Simulation summary

crystal & space group & system & functional & remark & result \\
\hline
rock-salt magnesium oxide & - & point defect $\mathrm{Hf_{Mg}}$ & DD-RSH-CAM & - & ZPL energy for hole capture by the +1 charge state 6.92 eV; relaxation energy E$_{rel}$ (hole capture, initial charge +1) 1.30 eV; average phonon energy for hole capture in charge state +1 82 meV; lower bound on the Huang–Rhys factor S for hole capture in charge state +1 15.8; crossing-point barrier for nonradiative multiphonon hole capture by the center in charge state +1 6.10 eV; photoluminescence peak energy for radiative recombination of a valence-band hole with the defect in charge state +1 5.62 eV \\
arsenic triselenide (As$_{2}$Se$_{3}$) & C2/m & point defect $\mathrm{C_{i}}$ & r2SCAN+rVV10 with HSE06 band edges & a lower state may be missing; this method missed its lab check on levels & ZPL energy for hole capture by the +1 charge state 0.68 eV; relaxation energy E$_{rel}$ (hole capture, initial charge +1) 0.47 eV \\
ordered Hf$_{0.5}$Zr$_{0.5}$O$_{2}$ & P$\bar{1}$ & point defect $\mathrm{C_{Zr}}$, an ordered alloy & r2SCAN with HSE06 band edges & a charge may not be stable & ZPL energy for hole capture by the -1 charge state 4.32 eV; relaxation energy E$_{rel}$ (hole capture, initial charge -1) 2.14 eV; average phonon energy for hole capture in charge state -1 93 meV; lower bound on the Huang–Rhys factor S for hole capture in charge state -1 22.9; crossing-point barrier for nonradiative multiphonon hole capture by the center in charge state -1 0.56 eV; luminescence band width at 300 K for capture of a hole by the defect with charge -1 1.08 eV \\
WO3 & P21/c & As on W's site & DD-RSH-CAM & this method missed its lab check on levels & ZPL energy for hole capture by the -1 charge state 1.95 eV; relaxation energy E$_{rel}$ (hole capture, initial charge -1) 1.76 eV; average phonon energy for hole capture in charge state -1 49 meV; lower bound on the Huang–Rhys factor S for hole capture in charge state -1 36.0; crossing-point barrier for nonradiative multiphonon hole capture by the center in charge state -1 0.00 eV \\
corundum-type gallium oxide & - & point defect $\mathrm{W_{i}}$ & DD-RSH-CAM & a lower state may be missing; an unsure finite-size correction; this method missed its lab check on levels & ZPL (e⁻ capture at q = +6) 3.12 eV; E$_{rel}$ (e⁻ capture at q = +6) 1.05 eV; mean phonon energy ħω for electron capture at q = +6 93 meV; lower bound on the Huang–Rhys factor S for electron capture in charge state +6 11.4; classical energy barrier to non-radiative electron capture by the defect in charge state +6 1.01 eV; PL peak position for radiative electron capture by the +6 charge state 2.07 eV \\
alpha-silicon nitride & - & point defect $\mathrm{Ga_{Si}}$, on the 6c site with 4 N neighbours at a mean 1.73 Å & DD-RSH-CAM & a lower state may be missing; this method missed its lab check on levels & ZPL (e⁻ capture at q = 0) 5.80 eV; E$_{rel}$ (e⁻ capture at q = 0) 0.97 eV; mean phonon energy ħω for electron capture at q = 0 86 meV; lower bound on the Huang–Rhys factor S for electron capture in charge state 0 11.2; classical energy barrier to non-radiative electron capture by the defect in charge state 0 6.07 eV; PL peak position for radiative electron capture by the 0 charge state 4.84 eV \\
rhombohedral antimony telluride & - & point defect $\mathrm{Ga_{Sb}}$ & r2SCAN+rVV10 with HSE06 band edges & an unsure finite-size correction; a charge may not be stable; this method missed its lab check on levels & ZPL (e⁻ capture at q = -1) 0.24 eV; E$_{rel}$ (e⁻ capture at q = -1) 0.11 eV \\
baddeleyite (zirconia) & - & point defect $\mathrm{Ti_{Zr}}$ & HSE & this method missed its lab check on levels & ZPL energy for hole capture by the -1 charge state 3.75 eV; relaxation energy E$_{rel}$ (hole capture, initial charge -1) 1.02 eV; average phonon energy for hole capture in charge state -1 72 meV; lower bound on the Huang–Rhys factor S for hole capture in charge state -1 14.1; crossing-point barrier for nonradiative multiphonon hole capture by the center in charge state -1 1.83 eV; photoluminescence peak energy for radiative recombination of a valence-band hole with the defect in charge state -1 2.73 eV \\